When Pb4Zr2Sb2O13 (space group Imm2, No. 44) is calculated with DFT (r2SCAN), the unit-cell parameter a is 7.544 Å, the unit-cell parameter b is 7.582 Å, the lattice parameter c is 10.69 Å, the density is 7.942 g/cm³, the mean nearest-neighbor separation is 2.076 Å and the shortest Zr–neighbor distance in the first coordination shell is 2.054 Å. We ran DFT (r2SCAN) on Hf8C3N3 (space group C2/m, No. 12) (+1% biaxial strain parallel to (001)) and found that its unit-cell parameter a is 10.36 Å, its unit-cell parameter b is 4.605 Å, its lattice parameter c is 9.063 Å, its density is 12.95 g/cm³, its mean nearest-neighbor separation is 2.236 Å and its shortest Hf–neighbor distance in the first coordination shell is 2.197 Å. In the lab, Ti3AlC (perovskite, Pm-3m) at ambient pressure shows a = 4.156 Å. We ran DFT-PBEsol on antiperovskite Ti3AlC (at 6 GPa) and found that its unit-cell parameter a is 4.094 Å, its density is 4.419 g/cm³, its mean nearest-neighbor separation is 2.217 Å, its shortest C–neighbor distance in the first coordination shell is 2.047 Å, its largest C–ligand distance in the first coordination shell is 2.047 Å and its (V − V_0)/V_0 is -3.386 %. We ran DFT-PBEsol on Co3Sn2 (space group R-3m, No. 166) and found that its unit-cell parameter a is 5.211 Å, its lattice parameter c is 18.74 Å, its density is 9.365 g/cm³, its mean nearest-neighbor separation is 2.552 Å, its shortest Co–neighbor distance in the first coordination shell is 2.525 Å and its largest Co–ligand distance in the first coordination shell is 2.678 Å. When Li2GaAlO4 (space group C2/m) (+1% biaxial strain in the (001) plane) is calculated with DFT-PBE, the unit-cell parameter a is 9.881 Å, the unit-cell parameter b is 2.909 Å, the lattice parameter c is 4.985 Å, the density is 4.115 g/cm³, the mean nearest-neighbor separation is 1.986 Å and the shortest O–neighbor distance in the first coordination shell is 1.932 Å. We ran DFT-PBEsol on LaYCo4Au4As4 (space group Pm, No. 6) and found that its unit-cell parameter a is 7.501 Å, its unit-cell parameter b is 3.754 Å, its lattice parameter c is 8.368 Å, its density is 10.99 g/cm³, its mean nearest-neighbor separation is 2.496 Å and its conventional-cell β is 96.02 deg. When ScInAl2N4 (space group P4/mmm, No. 123) is calculated with DFT (r2SCAN), the unit-cell parameter a is 3.085 Å, the lattice parameter c is 8.717 Å, the density is 5.398 g/cm³ and the mean nearest-neighbor separation is 2.146 Å. We ran DFT (r2SCAN) on Au3Ge (space group Fm-3m, No. 225) and found that its unit-cell parameter a is 6.587 Å, its density is 15.42 g/cm³, its mean nearest-neighbor separation is 2.852 Å, its shortest Ge–neighbor distance in the first coordination shell is 2.852 Å and its largest Ge–ligand distance in the first coordination shell is 2.852 Å. When SrCu3Cr4O12 (space group Im-3, No. 204) is calculated with PBE+U, the unit-cell parameter a is 7.422 Å. When Pt5Ni3Ge2Si6 (space group Pm, No. 6) (uniaxial strain ∥ [100]: +2.25%) is calculated with DFT-PBE, the unit-cell parameter a is 8.282 Å, the unit-cell parameter b is 3.525 Å, the lattice parameter c is 8.120 Å, the density is 10.29 g/cm³, the mean nearest-neighbor separation is 2.389 Å and the shortest Ge–neighbor distance in the first coordination shell is 2.450 Å. Measurements on Pt (Fm-3m) at ambient pressure find a density of 21.45 g/cm³ (pure). Measurements on Pt (cubic, Fm-3m) at ambient pressure find a = 3.924 Å. When Pt (at 6 GPa) is calculated with DFT-PBEsol, the unit-cell parameter a is 3.891 Å, the density is 22.00 g/cm³, the mean nearest-neighbor separation is 2.751 Å, the shortest Pt–neighbor distance in the first coordination shell is 2.751 Å, the largest Pt–ligand distance in the first coordination shell is 2.751 Å and the (V − V_0)/V_0 is -1.944 %. When MgZnAl4O8 (space group F-43m, No. 216) (at 20 GPa) is calculated with DFT-PBE, the unit-cell parameter a is 7.932 Å, the density is 4.334 g/cm³, the mean nearest-neighbor separation is 1.886 Å, the shortest Al–neighbor distance in the first coordination shell is 1.882 Å, the largest Al–ligand distance in the first coordination shell is 1.887 Å and the (V − V_0)/V_0 is -8.557 %.